Formula & Symmetry & System & Functional & Remark & Result \\
\hline
clean Ru(0001) surface & - & reaction [C6H13S]* + HfCl4 → Cl* + [C6H13S]HfCl3* at a full inhibitor layer of hexanethiol (bound by HexSH → C6H13S* + ½ H2; 5.7 per nm²), less one molecule per cell,, 1.57 nm² surface unit cell, gas-phase pressure of 10 Pa & transition-state theory on r²SCAN+rVV10 & not checked against measurements; from a constrained structure, not a true saddle; the top may be a constrained point on the way into the layer; with estimated vibrations & Arrhenius activation energy referenced to the adsorbed state at 250 °C 0.90 eV; log10 of the pre-exponential factor for the reaction from the adsorbed state in s⁻¹ at 250 °C 12.1; lg(k/s⁻¹) for the reaction starting from the adsorbed state, 250 °C 3.4; log10(k_rev/s⁻¹) at 250 °C -1.2; base-10 logarithm of the per-site forward rate in s⁻¹ at 250 °C, assuming no reverse reaction -5.0 \\
beryllium & P63/mmc & decohesion between adjacent (01-12) planes, cleaved between atomic layers spaced 0.44 Å apart & r²SCAN & - & cohesive stress at a rigid separation of 1.4 Å 12.1 GPa; cohesive stress at a rigid separation of 1.9 Å 5.62 GPa; cohesive stress at a rigid separation of 2.6 Å 2.65 GPa; cohesive stress at a rigid separation of 3.6 Å 0.90 GPa \\
Ga2O3 in the amorphous state & - & Ga atom (bonded to 4 O; 3.46 Å from the defect) at an O vacancy holding two H (charge 0; as two H on metals; the missing O was bonded to 3 Ga; nearest metals Ga at 1.7 Å, Ga at 1.9 Å, Ga at 2.1 Å, Ga at 2.9 Å and Ga at 3.2 Å) & r²SCAN & not checked against measurements; a learned potential made the glass; with the core hole its sign may differ & initial-state chemical shift of the Ga 1s binding energy from its mean in the defect-free film 0.17 eV; defect-induced initial-state shift in the Ga 1s binding energy of the same atom -0.11 eV \\
perovskite-phase SrTiO3 & - & (110) film clamped to the lattice of SrVO3, space group Imm2 & r²SCAN+rVV10 & not checked against measurements & effective coordination number (ECoN) of Ti 6; largest deviation of Ti from its ideal lattice site 0.02 Å; largest deviation of O from its ideal lattice site 0.21 Å \\
clean Cu(111) surface & - & reaction C5H7O2* + H2O → Hacac + OH* at a full inhibitor layer of acetylacetone (enol) (bound by Hacac → C5H7O2* + ½ H2; 2.7 per nm²), 1.48 nm² surface unit cell, gas-phase pressure of 10 Pa & transition-state theory on r²SCAN+rVV10 & this method missed its lab check on layers' densities and losses; an upper limit; from a constrained structure, not a true saddle; includes a rearrangement of the surface; with estimated vibrations & Arrhenius activation energy referenced to the adsorbed state at 250 °C 0.70 eV; log10 of the pre-exponential factor for the reaction from the adsorbed state in s⁻¹ at 250 °C 15.7; lg(k/s⁻¹) for the reaction starting from the adsorbed state, 250 °C 9.0 \\
pentatitanium trisilicide & P63/mcm & vacancy-mediated migration of tungsten, replacing titanium, with a titanium-site vacancy as its partner & optB86b-vdW on r²SCAN geometries & not checked against measurements; activation energies built on it missed their lab check & activation energy for migration in the [001] direction 3.04 eV; Em (3D), upper bound 4.24 eV; highest transition-state energy among the impurity hops, referenced to the ground-state impurity–vacancy complex 2.84 eV \\
α-aluminum(III) oxide & - & ruthenium substitutional on aluminum, spin state with total moment 3 μB for defect charge +2 and 2 μB for defect charge +1 & DD-r²SCAN & - & (+/2+) CTL above the VBM 2.26 eV; (+/2+) CTL below the CBM 7.89 eV \\
indium gallium zinc oxide & P2/m & vacancy on the oxygen sublattice paired with an aluminum substitutional on zinc, cation-ordered structure, O site coordinated by 2 Ga + 2 Zn, average distance 2.03 Å, total magnetic moment 1 μB for q = +2 and 0 μB for q = +1, metastable configuration for q = +2 & DD-r²SCAN & one charge is never the lowest (negative U); the pair isn't bound at some charges; such values missed their lab check & ΔE_rel at q = +2, initial geometry q = +1 1.37 eV; HR factor, q = +2, starting at the q = +1 geometry 64; effective vibrational energy ħΩ of the charge +2 state along the +2/+1 configuration coordinate 18 meV; ΔE_rel at q = +1, initial geometry q = +2 1.23 eV; HR factor, q = +1, starting at the q = +2 geometry 53; effective vibrational energy ħΩ of the charge +1 state along the +2/+1 configuration coordinate 20 meV \\
splitting of a free HfCl2(NH2)2 molecule into neutral HfCl(NH2)2 and Cl fragments & - & - & ωB97M-V//ωB97X-D3(BJ) & not checked against measurements & bond dissociation energy D_0 5.41 eV \\
N impurity at the Ru(0001)/Ti(0001) CSL interface & - & 1.01 nm² of interface per solute atom, supercell with 16:13 surface cells, rotation angle 13.9°, in-plane strains in Ti of 2.2% and 2.2% & r²SCAN & this method missed its lab check; an idealized interface, with no sites tried inside the Ti; the conductor would break within itself first & solute-induced change in the work of separation per solute atom in the Rice-Wang model, solute on the Ru side after fracture (negative = embrittling) 0.77 eV; change in the Griffith work of interfacial separation due to the solute (solute on the Ru fracture surface) 0.12 J/m² \\
gas-phase reaction Al(CH2CHCH2)(CH3)2 → AlH(CH3)2 + CH2CCH2 & - & - & PBE0-D3(BJ) & a bond opens before this saddle, over an unknown barrier & imaginary frequency of the transition state (magnitude) 570 cm⁻¹; C-H bond length in the transition state (breaking bond) 1.822 Å; Al-C bond length in the transition state (breaking bond) 2.186 Å; forming Al-H bond distance at the TS 1.646 Å \\
nitrogen-on-oxygen substitutional defect in amorphous indium-gallium-zinc oxide (In:Ga:Zn molar ratio of 2:3:1) & - & O site, d(O–Ga) = 1.88, 2.02 Å, d(O–Zn) = 2.12 Å and d(O–In) = 2.22 Å in the defect-free cell & DD-PBE0 & a learned potential made the glass; not checked against measurements, and a related check on crystals missed; one site in one model & (−/+) CTL below the CBM 1.77 eV; (−/+) CTL above the VBM 1.98 eV \\
OH-terminated α-cristobalite SiO2(101), 4.9 single SiOH/nm² & - & reaction O-AlMe(OiPr)* + O → O-Al(OiPr)(CH2)* + OH (hydrogen abstraction by a radical; following O-H* + AlMe2(OiPr) → O-AlMe(OiPr)* + CH4; the grafted Al is bonded to one O and one OH of the surface), 1.63 nm² surface cell & transition-state theory on ωB97M-V//r²SCAN+rVV10 & not checked against measurements; a lower path may exist & log10 r (r in s⁻¹ per free site), from the gas phase at 1 Torr and 100 °C 2.5; log10 r (r in s⁻¹ per free site), from the gas phase at 1 Torr and 200 °C 2.9; log10 r (r in s⁻¹ per free site), from the gas phase at 1 Torr and 300 °C 3.2; log10 r (r in s⁻¹ per free site), from the gas phase at 1 Torr and 400 °C 3.4 \\
[TaOCl2(OH)3]²⁻ dissolved in water & - & distorted octahedral singlet complex & B3LYP-D4/C-PCM with no outer waters & - & shortest Ta–Cl bond length 2.560 Å; greatest distance from Ta to a bonded Cl atom 2.796 Å; Ta–oxo bond length 1.775 Å; Ta–O(hydroxide) bond distance 2.000 Å \\
formation of Mo(NH3)* and Br* from Mo(NH3)Br* on the Mo/N-terminated β-Mo2N(001) slab & - & - & harmonic transition-state theory on RPBE//rev-vdW-DF2 & - & decadic logarithm of the forward rate coefficient in s⁻¹ at 200 °C 10.9; decadic logarithm of the forward rate coefficient in s⁻¹ at 300 °C 11.2; decadic logarithm of the forward rate coefficient in s⁻¹ at 400 °C 11.4; log10 of the reverse rate constant in s⁻¹ at 300 °C, per site at unit coverages 12.0 \\
(La,Ce):Hf0.5Zr0.5O2, tetragonal P42/nmc, 12.5% La plus 6.25% Ce cation-site substitution with compensating vacancies on 3.12% of O sites & - & no applied stress, one SQS realization with cell contents Hf13Zr13La4Ce2O62 & DFT-LDA & the same calculation in r2SCAN+rVV10 missed its lab check; the tetragonal cell is distorted, and is tetragonal only on average & direction-averaged clamped-strain static permittivity 29.1; smallest eigenvalue of the static εr tensor at zero strain change 26.9; middle eigenvalue of the static dielectric tensor at fixed strain 28.4; highest principal component of the static clamped-strain permittivity 32.0 \\
gas-phase dissociative ionization e⁻ + i-C3F7OCH3 → i-C3F7⁺ + OCH3 + 2 e⁻ & - & parent molecule: heptafluoroisopropyl methyl ether & PBE0-D3(BJ)//ωB97X-D3(BJ) & - & thermodynamic threshold energy at 0 K 13.67 eV \\
lone iridium atom on a free-standing one-layer 1T-TiS2 membrane with two S vacancies, one in each face and as near each other as possible & - & - & RPBE on r²SCAN+rVV10 geometries & the same calculation in r2SCAN+rVV10 missed its lab check; includes a lasting relaxation of the sheet; the empty opening is metastable & binding energy at the most stable site, relative to the free atom (positive = bound) 5.51 eV; saddle-point energy for passing through, measured from the free-atom limit -4.34 eV; most favorable site energy, adatom on the perfect sheet as reference -0.80 eV; energy of the penetration transition state referenced to the adatom on the pristine sheet 0.36 eV \\
t-phase HfO2 (P42/nmc) with 6.25% Sr (cation-site basis) and 3.12% compensating O vacancies (O-site basis) & - & no applied stress, one SQS realization with cell contents Hf30Sr2O62 & r²SCAN+rVV10 & not checked against measurements; the tetragonal cell is distorted, and is tetragonal only on average & bulk modulus K (VRH) 211 GPa; modulus of rigidity (Hill average) 78 GPa \\
ruthenium monoaluminide & Pm-3m & Cl at a vacancy trap on the Al sublattice, Cl coordinated by 8 Ru and 6 Al, vacancy formation energy included, Cl referenced to Cl2 gas and removed Al to elemental Al & RPBE on rescaled r²SCAN geometries & not checked against measurements & dissolution energy neglecting zero-point vibrations 4.56 eV; dissolution energy with r2SCAN zero-point correction 4.57 eV \\
gaseous HfH2F2 & - & name: difluorodihydridohafnium & ωB97M-V//ωB97X-D3(BJ) & not checked against measurements & vertical IP 11.42 eV; IE_ad (rearranged cation structure) 9.42 eV; electron affinity (vertical) 0.15 eV; adiabatic electron affinity (EA_a) 0.31 eV; vertical detachment energy of the anion 1.02 eV \\
clean m-ZrO2(-111) & - & etch step *Zr + *OH + HBr(g) → *Zr-Br + H2O(g) (HBr turning OH into H2O; once the site has reacted with 1 HBr), 1.33 nm² surface cell & r²SCAN+rVV10 & - & QTAIM charge of the reacting O atom in the transition state -1.26 e; QTAIM charge of the reacting Br atom in the transition state -0.26 e; QTAIM charge of the reacting H atom in the transition state 0.26 e \\
clean Mo(110) surface & - & S atom (bonded to 3 O and C) of intact adsorbed MeSO3H, surface concentration Γ = 0.89 nm⁻² & r²SCAN+rVV10 & at best metastable, as a reacted form is lower & minimum S–O bond length 1.46 Å; S-O bond length (max) 1.55 Å; r(S-C) 1.75 Å; Δz above the uppermost heavy atom of the adsorbate-free surface 3.0 Å \\
the gas-phase dissociation Si(CH2SiMe3)Cl3⁺ → Si(CH2SiMe3)Cl2 + Cl⁺ & - & - & ωB97M-V//ωB97X-D3(BJ) & not checked against measurements & fragmentation energy at 0 K 8.39 eV \\